DFT results

Q: What does transition-state theory with Eckart tunneling on CCSD(T)//ωB97X-D3(BJ) (ωB97X-V for some structures) give for the metathesis reaction MoOCl$_{4}$ + AlH$_{3}$ → MoH(O)Cl$_{3}$ + AlH$_{2}$Cl in the gas phase (remark: not checked against measurements; in ωB97M-V at 300 °C it's limited by collisions, so only an upper bound; overstated, as the saddle lies below the reactants; its basis overbinds saddles with such heavy atoms, so the barrier is probably too low)?
A: The log10 of the rate constant in cm³ molecule⁻¹ s⁻¹ (100 °C, high-pressure limit) is -9.4, the log10 of the rate constant in cm³ molecule⁻¹ s⁻¹ (200 °C, high-pressure limit) is -9.3, the log10 of the rate constant in cm³ molecule⁻¹ s⁻¹ (300 °C, high-pressure limit) is -9.3 and the log10 of the rate constant in cm³ molecule⁻¹ s⁻¹ (400 °C, high-pressure limit) is -9.2.

Q: What does transition-state theory with Eckart tunneling on ωB97M-V//ωB97X-D3(BJ) give for the metathesis reaction MoOCl$_{4}$ + SiH$_{2}$I$_{2}$ → MoOCl$_{3}$I + SiH$_{2}$ClI in the gas phase (remark: not checked against measurements)?
A: The log10 of the rate constant in cm³ molecule⁻¹ s⁻¹ (100 °C, high-pressure limit) is -25.7, the log10 of the rate constant in cm³ molecule⁻¹ s⁻¹ (200 °C, high-pressure limit) is -23.5, the log10 of the rate constant in cm³ molecule⁻¹ s⁻¹ (300 °C, high-pressure limit) is -22.1 and the log10 of the rate constant in cm³ molecule⁻¹ s⁻¹ (400 °C, high-pressure limit) is -21.0.

Task: estimate the transition-state theory with Eckart tunneling on r2SCAN-D4//ωB97X-D3(BJ) result for the gas-phase reaction between Ga(C$_{2}$H$_{5}$)$_{3}$ and atomic H yielding Ga(C$_{2}$H$_{4}$)(C$_{2}$H$_{5}$)$_{2}$ and H$_{2}$ by abstraction.
Answer: log10 of the rate constant in cm³ molecule⁻¹ s⁻¹ (100 °C, high-pressure limit) -9.5, log10 of the rate constant in cm³ molecule⁻¹ s⁻¹ (200 °C, high-pressure limit) -9.7, log10 of the rate constant in cm³ molecule⁻¹ s⁻¹ (300 °C, high-pressure limit) -9.8 and log10 of the rate constant in cm³ molecule⁻¹ s⁻¹ (400 °C, high-pressure limit) -9.9

Q: What does transition-state theory with Eckart tunneling on PW6B95-D3(BJ)//ωB97X-D3(BJ) give for the gas-phase reaction MoO2Br2 + Si(OH)2(OSiH3)2 → MoO2(OSi(OH)(OSiH3)2)Br + HBr (second reactant: a molecular model of a geminal silanol; surface modeled: silica) (remark: not checked against measurements; another of the model's groups binds in the highest saddle, which may lie too low)?
A: The log10 of the rate constant in cm³ molecule⁻¹ s⁻¹ (100 °C, high-pressure limit) is -21.3, the log10 of the rate constant in cm³ molecule⁻¹ s⁻¹ (200 °C, high-pressure limit) is -20.4, the log10 of the rate constant in cm³ molecule⁻¹ s⁻¹ (300 °C, high-pressure limit) is -19.8 and the log10 of the rate constant in cm³ molecule⁻¹ s⁻¹ (400 °C, high-pressure limit) is -19.3.

Task: estimate the transition-state theory with Eckart tunneling on PBE0-D3(BJ)//ωB97X-D3(BJ) result for the gas-phase silylation InCp + SiH4 → In(SiH3) + CpH (remark: not checked against measurements).
Answer: log10 of the rate constant in cm³ molecule⁻¹ s⁻¹ (100 °C, high-pressure limit) -35.6, log10 of the rate constant in cm³ molecule⁻¹ s⁻¹ (200 °C, high-pressure limit) -30.7, log10 of the rate constant in cm³ molecule⁻¹ s⁻¹ (300 °C, high-pressure limit) -27.4 and log10 of the rate constant in cm³ molecule⁻¹ s⁻¹ (400 °C, high-pressure limit) -25.0

Q: What does transition-state theory with Eckart tunneling on CCSD(T)//ωB97X-D3(BJ) give for vapor-phase HI addition to WOF$_{4}$ producing W(OH)F$_{4}$I (remark: not checked against measurements; may be far slower at low pressure; its basis overbinds saddles with such heavy atoms, so the barrier is probably too low)?
A: The log10 of the rate constant in cm³ molecule⁻¹ s⁻¹ (100 °C, high-pressure limit) is -27.2, the log10 of the rate constant in cm³ molecule⁻¹ s⁻¹ (200 °C, high-pressure limit) is -24.3, the log10 of the rate constant in cm³ molecule⁻¹ s⁻¹ (300 °C, high-pressure limit) is -22.3 and the log10 of the rate constant in cm³ molecule⁻¹ s⁻¹ (400 °C, high-pressure limit) is -20.9.

Q: What does transition-state theory with Eckart tunneling on ωB97M-V//ωB97X-D3(BJ) (ωB97X-V for some structures) give for the gas-phase reaction MoOCl4 + cyclo[CH2SiH2CH2SiH2] → MoO(CH2SiH2CH2SiH2Cl)Cl3 (second reactant: a molecular model of a carbosilane ring of two Si; surface modeled: a low-k organosilicate) (remark: not checked against measurements)?
A: The log10 of the rate constant in cm³ molecule⁻¹ s⁻¹ (100 °C, high-pressure limit) is -30.4, the log10 of the rate constant in cm³ molecule⁻¹ s⁻¹ (200 °C, high-pressure limit) is -27.1, the log10 of the rate constant in cm³ molecule⁻¹ s⁻¹ (300 °C, high-pressure limit) is -25.0 and the log10 of the rate constant in cm³ molecule⁻¹ s⁻¹ (400 °C, high-pressure limit) is -23.4.

Q: What does transition-state theory with Eckart tunneling on r2SCAN-D4//ωB97X-D3(BJ) give for the gas-phase insertion WH2Cp2 + SiH2 → WH(SiH3)Cp2 (remark: the same calculation in ωB97M-V missed its lab check on rates; in ωB97M-V at 300 °C it's limited by collisions, so only an upper bound; overstated, as the saddle lies below the reactants; may be far slower at low pressure)?
A: The log10 of the rate constant in cm³ molecule⁻¹ s⁻¹ (100 °C, high-pressure limit) is -9.4, the log10 of the rate constant in cm³ molecule⁻¹ s⁻¹ (200 °C, high-pressure limit) is -9.3, the log10 of the rate constant in cm³ molecule⁻¹ s⁻¹ (300 °C, high-pressure limit) is -9.3 and the log10 of the rate constant in cm³ molecule⁻¹ s⁻¹ (400 °C, high-pressure limit) is -9.2.